Within LDA, Hf0.5Zr0.5O2:Ce (Pca2₁, Ce on 25% of cation sites) (fully relaxed, one Hf12Zr12Ce8O64 special quasirandom structure (SQS), single-domain, x_1 along the long axis and x_3 along P, with P referenced to fluorite) (remark: not checked against measurements; the polar phase is strongly distorted) is found to have a piezoelectric stress coefficient e31 of 0.66 C m⁻², a piezoelectric stress coefficient e32 of -0.33 C m⁻², a piezoelectric stress coefficient e15 of 0.14 C m⁻² and a piezoelectric stress coefficient e24 of 0.89 C m⁻².
Within r2SCAN, wurtzite AlN alloyed with Sc at 50% of cation sites, where Sc-containing and Sc-free basal cation planes alternate (variable-cell relaxation to zero stress, Al24Sc24N48 supercell, single-domain state) is found to have a piezoelectric stress coefficient e31 of -0.55 C m⁻², a piezoelectric stress coefficient e15 of -0.30 C m⁻² and an e31,f of -1.71 C m⁻².
polar orthorhombic (Pca21) ZrO2 with Sc on 9.38% of the cation sites and V on 9.38% of the cation sites (stress-free, one quasi-random Zr26Sc3V3O64 cell, single domain, axis 1 the long one and 3 along the polarization as counted from fluorite) was studied in PBEsol (remark: not checked against measurements), where its piezoelectric stress coefficient e31 equals -1.00 C m⁻², its piezoelectric stress coefficient e32 equals -1.13 C m⁻², its piezoelectric stress coefficient e15 equals -0.41 C m⁻² and its piezoelectric stress coefficient e24 equals 0.55 C m⁻².
Within r2SCAN, polar orthorhombic (Pca21) Hf0.5Zr0.5O2 with La on 6.25% of the cation sites and compensating vacancies on 1.56% of the O sites ((001) thin film under -2% epitaxial strain, equal biaxial, one Hf15Zr15La2O63 SQS supercell, single-domain, Cartesian 1 along the longest lattice vector of the polar cell, 3 along +P with fluorite as the zero of polarization) (remark: not checked against measurements) is found to have a piezoelectric stress coefficient e31 of -1.21 C m⁻², a piezoelectric stress coefficient e32 of -2.04 C m⁻², a piezoelectric stress coefficient e15 of -0.08 C m⁻² and a piezoelectric stress coefficient e24 of 0.78 C m⁻².
polar orthorhombic (Pca21) ZrO2 with Ga on 6.25% of the cation sites and compensating vacancies on 1.56% of the O sites ((001) thin film under -3% epitaxial strain, equal biaxial, one Zr30Ga2O63 SQS supercell, single-domain, Cartesian 1 along the longest lattice vector of the polar cell, 3 along +P with fluorite as the zero of polarization) was studied in PBEsol (remark: not checked against measurements), where its piezoelectric stress coefficient e31 equals 0.49 C m⁻², its piezoelectric stress coefficient e32 equals -2.09 C m⁻², its piezoelectric stress coefficient e15 equals 0.17 C m⁻² and its piezoelectric stress coefficient e24 equals 1.16 C m⁻².
HfO2:Ce (Pca2₁, Ce on 6.25% of cation sites) ((111) thin film under +3% epitaxial strain, equal biaxial, one Hf30Ce2O64 SQS supercell, single-domain, Cartesian 1 along the longest lattice vector of the polar cell, 3 along +P with fluorite as the zero of polarization) was studied in LDA (remark: not checked against measurements), where its piezoelectric stress coefficient e31 equals -2.47 C m⁻², its piezoelectric stress coefficient e32 equals -1.75 C m⁻², its piezoelectric stress coefficient e15 equals -0.37 C m⁻² and its piezoelectric stress coefficient e24 equals 0.80 C m⁻².
Within r2SCAN, wurtzite AlN doped with 33.3% Sb on the cation sites (no applied stress, one SQS realization with cell contents Al32Sb16N48, uniformly poled (one domain)) (remark: not checked against measurements; the gap is narrow, which makes responses unsure) is found to have a piezoelectric stress coefficient e31 of 0.19 C m⁻², a piezoelectric stress coefficient e15 of -0.04 C m⁻² and an e31,f of -0.02 C m⁻².
Si-doped polar orthorhombic (Pca2_1) Hf0.5Zr0.5O2 with Si on 6.25% of the cation sites and uncompensated vacancies on 3.12% of the O sites (fully relaxed, one Hf15Zr15Si2O62 special quasirandom structure (SQS), single-domain, x_1 along the long axis and x_3 along P, with P referenced to fluorite) was studied in HSE06 (remark: not checked against measurements; the polar phase is strongly distorted), where its piezoelectric stress coefficient e31 equals -2.31 C m⁻², its piezoelectric stress coefficient e32 equals -1.41 C m⁻², its piezoelectric stress coefficient e15 equals -0.36 C m⁻² and its piezoelectric stress coefficient e24 equals 0.46 C m⁻².
Within LDA, polar orthorhombic (Pca21) ZrO2 with Be on 3.12% of the cation sites and compensating vacancies on 1.56% of the O sites ((001) thin film under -2% epitaxial strain, equal biaxial, one Zr31BeO63 SQS supercell, single-domain, Cartesian 1 along the longest lattice vector of the polar cell, 3 along +P with fluorite as the zero of polarization) (remark: not checked against measurements) is found to have a piezoelectric stress coefficient e31 of -0.43 C m⁻², a piezoelectric stress coefficient e32 of -1.85 C m⁻², a piezoelectric stress coefficient e15 of 0.16 C m⁻² and a piezoelectric stress coefficient e24 of 0.91 C m⁻².
polar orthorhombic (Pca21) ZrO2 with Ga on 12.5% of the cation sites and Ta on 12.5% of the cation sites (stress-free, one quasi-random Zr24Ga4Ta4O64 cell, single domain, axis 1 the long one and 3 along the polarization as counted from fluorite) was studied in LDA (remark: not checked against measurements; linear only in small strains), where its piezoelectric stress coefficient e31 equals -2.53 C m⁻², its piezoelectric stress coefficient e32 equals -2.42 C m⁻², its piezoelectric stress coefficient e15 equals -0.35 C m⁻² and its piezoelectric stress coefficient e24 equals 1.03 C m⁻².
Within r²SCAN+rVV10, polar orthorhombic (Pca21) ZrO2 with Gd on 6.25% of the cation sites and compensating vacancies on 1.56% of the O sites ((001) thin film under -2% epitaxial strain, equal biaxial, one Zr30Gd2O63 SQS supercell, single-domain, Cartesian 1 along the longest lattice vector of the polar cell, 3 along +P with fluorite as the zero of polarization) (remark: not checked against measurements) is found to have a piezoelectric stress coefficient e31 of 1.96 C m⁻², a piezoelectric stress coefficient e32 of -2.14 C m⁻², a piezoelectric stress coefficient e15 of 0.23 C m⁻² and a piezoelectric stress coefficient e24 of 1.29 C m⁻².
polar orthorhombic (Pca21) HfO2 with Y on 6.25% of the cation sites and compensating vacancies on 1.56% of the O sites ((001) thin film under -3% epitaxial strain, equal biaxial, one Hf30Y2O63 SQS supercell, single-domain, Cartesian 1 along the longest lattice vector of the polar cell, 3 along +P with fluorite as the zero of polarization) was studied in r2SCAN (remark: not checked against measurements), where its piezoelectric stress coefficient e31 equals -0.54 C m⁻², its piezoelectric stress coefficient e32 equals -1.52 C m⁻², its piezoelectric stress coefficient e15 equals 0.06 C m⁻² and its piezoelectric stress coefficient e24 equals 0.81 C m⁻².
polar orthorhombic (Pca21) Hf0.5Zr0.5O2 with Er on 18.8% of the cation sites and compensating vacancies on 4.69% of the O sites (fully relaxed, one Hf13Zr13Er6O61 special quasirandom structure (SQS), single-domain, x_1 along the long axis and x_3 along P, with P referenced to fluorite) was studied in r²SCAN+rVV10 (remark: not checked against measurements; the polar phase is strongly distorted; a more distorted form of the stress-free polar phase is lower), where its piezoelectric stress coefficient e31 equals 0.19 C m⁻², its piezoelectric stress coefficient e32 equals -0.78 C m⁻², its piezoelectric stress coefficient e15 equals 0.11 C m⁻² and its piezoelectric stress coefficient e24 equals 0.73 C m⁻².
Within r2SCAN, wurtzite Al0.67Sc0.33N alloyed with Zn and Hf at 8.33% and 8.33% of the cation sites, respectively (no applied stress, one SQS realization with cell contents Al24Sc16Hf4Zn4N48, uniformly poled (one domain)) (remark: not checked against measurements) is found to have a piezoelectric stress coefficient e31 of -0.71 C m⁻², a piezoelectric stress coefficient e15 of -0.20 C m⁻² and an e31,f of -3.08 C m⁻².
Pca21-phase ZrO2 doped with 6.25% Y and 3.12% Ge (cation-site basis) and containing 1.56% compensating O vacancies (O-site basis) (fully relaxed, one Zr29Y2GeO63 special quasirandom structure (SQS), single-domain, x_1 along the long axis and x_3 along P, with P referenced to fluorite) was studied in r2SCAN (remark: not checked against measurements), where its piezoelectric stress coefficient e31 equals -1.09 C m⁻², its piezoelectric stress coefficient e32 equals -1.49 C m⁻², its piezoelectric stress coefficient e15 equals -0.03 C m⁻² and its piezoelectric stress coefficient e24 equals 0.79 C m⁻².
Within PBEsol, Pca21-phase ZrO2 doped with 12.5% Y and 6.25% Ge (cation-site basis) and containing 3.12% compensating O vacancies (O-site basis) (fully relaxed, one Zr26Y4Ge2O62 special quasirandom structure (SQS), single-domain, x_1 along the long axis and x_3 along P, with P referenced to fluorite) (remark: not checked against measurements) is found to have a piezoelectric stress coefficient e31 of 1.07 C m⁻², a piezoelectric stress coefficient e32 of -0.79 C m⁻², a piezoelectric stress coefficient e15 of 0.16 C m⁻² and a piezoelectric stress coefficient e24 of 0.97 C m⁻².
Within LDA, polar orthorhombic (Pca21) Hf0.5Zr0.5O2 with Sb on 12.5% of the cation sites and compensating vacancies on 3.12% of the O sites (stress-free, one quasi-random Hf14Zr14Sb4O62 cell, single domain, axis 1 the long one and 3 along the polarization as counted from fluorite) (remark: not checked against measurements) is found to have a piezoelectric stress coefficient e31 of -1.38 C m⁻², a piezoelectric stress coefficient e32 of -1.49 C m⁻², a piezoelectric stress coefficient e15 of -0.38 C m⁻² and a piezoelectric stress coefficient e24 of 0.76 C m⁻².
Within r2SCAN, polar orthorhombic (Pca21) Hf0.5Zr0.5O2 with Ba on 6.25% of the cation sites and compensating vacancies on 3.12% of the O sites ((001) thin film under -2% epitaxial strain, equal biaxial, one Hf15Zr15Ba2O62 SQS supercell, single-domain, Cartesian 1 along the longest lattice vector of the polar cell, 3 along +P with fluorite as the zero of polarization) (remark: not checked against measurements) is found to have a piezoelectric stress coefficient e31 of -0.98 C m⁻², a piezoelectric stress coefficient e32 of -1.95 C m⁻², a piezoelectric stress coefficient e15 of -0.13 C m⁻² and a piezoelectric stress coefficient e24 of 0.61 C m⁻².
polar orthorhombic (Pca21) HfO2 with Mg on 3.12% of the cation sites and compensating vacancies on 1.56% of the O sites ((111) thin film under +3% epitaxial strain, equal biaxial, one Hf31MgO63 SQS supercell, single-domain, Cartesian 1 along the longest lattice vector of the polar cell, 3 along +P with fluorite as the zero of polarization) was studied in LDA (remark: not checked against measurements), where its piezoelectric stress coefficient e31 equals -1.77 C m⁻², its piezoelectric stress coefficient e32 equals -1.55 C m⁻², its piezoelectric stress coefficient e15 equals -0.24 C m⁻² and its piezoelectric stress coefficient e24 equals 1.01 C m⁻².
Within PBEsol, polar orthorhombic (Pca21) Hf0.5Zr0.5O2 with Y on 12.5% of the cation sites and compensating vacancies on 3.12% of the O sites (fully relaxed, one Hf14Zr14Y4O62 special quasirandom structure (SQS), single-domain, x_1 along the long axis and x_3 along P, with P referenced to fluorite) (remark: not checked against measurements) is found to have a piezoelectric stress coefficient e31 of 0.24 C m⁻², a piezoelectric stress coefficient e32 of -1.01 C m⁻², a piezoelectric stress coefficient e15 of 0.25 C m⁻² and a piezoelectric stress coefficient e24 of 0.79 C m⁻².
Within r²SCAN+rVV10, wurtzite Al0.75Sc0.25N doped with Ti (12.5% of cation sites), charge-compensated by cation vacancies (4.17% of cation sites) (no applied stress, one SQS realization with cell contents Al28Sc12Ti6N48, uniformly poled (one domain)) (remark: not checked against measurements) is found to have a piezoelectric stress coefficient e31 of -0.66 C m⁻², a piezoelectric stress coefficient e15 of -0.15 C m⁻² and an e31,f of -3.75 C m⁻².
Within r2SCAN, wurtzite Al0.75Sc0.25N with Si on 6.25% of the cation sites and compensating vacancies on 2.08% of the cation sites ((0001) film at +3% biaxial strain, one quasi-random Al32Sc12Si3N48 cell, single domain) (remark: not checked against measurements) is found to have a piezoelectric stress coefficient e31 of -0.43 C m⁻², a piezoelectric stress coefficient e15 of -0.05 C m⁻² and an e31,f of -2.47 C m⁻².
Within HSE06, Pca21-phase Hf0.5Zr0.5O2 doped with 12.5% Y and 6.25% Ce (cation-site basis) and containing 3.12% compensating O vacancies (O-site basis) (fully relaxed, one Hf13Zr13Y4Ce2O62 special quasirandom structure (SQS), single-domain, x_1 along the long axis and x_3 along P, with P referenced to fluorite) (remark: not checked against measurements; the polar phase is strongly distorted; a more distorted form of the stress-free polar phase is lower) is found to have a piezoelectric stress coefficient e31 of 0.16 C m⁻², a piezoelectric stress coefficient e32 of -0.38 C m⁻², a piezoelectric stress coefficient e15 of 0.12 C m⁻² and a piezoelectric stress coefficient e24 of 0.78 C m⁻².
polar orthorhombic (Pca21) ZrO2 with Tm on 12.5% of the cation sites and compensating vacancies on 3.12% of the O sites (stress-free, one quasi-random Zr28Tm4O62 cell, single domain, axis 1 the long one and 3 along the polarization as counted from fluorite) was studied in r2SCAN (remark: not checked against measurements; the polar phase is strongly distorted), where its piezoelectric stress coefficient e31 equals -0.07 C m⁻², its piezoelectric stress coefficient e32 equals -0.77 C m⁻², its piezoelectric stress coefficient e15 equals 0.25 C m⁻² and its piezoelectric stress coefficient e24 equals 0.91 C m⁻².